Computed values

Compound; Case; Theory; TS distance between the Ta and H atoms that become bonded [Å]; TS distance between the Ge and Cl atoms that become bonded [Å]; TS bond length of the H–Ge bond that is cleaved [Å]; TS bond length of the Ta–Cl bond that is cleaved [Å]; Lower bound on ν‡ (imaginary mode, absolute value) [cm⁻¹]
α-cristobalite SiO2(101) with 4.9 Q3 silanols (single Si-OH) per nm²; "reaction O-TaCl4* + GeH4 → O-TaHCl3* + GeH3Cl (ligand swap with a co-reactant; following O-H* + TaCl5 → O-TaCl4* + HCl; the grafted Ta is bonded to one O and one OH of the surface), lateral cell area of 1.63 nm²"; r2SCAN+rVV10; 1.82; 2.65; 1.96; 2.46; 205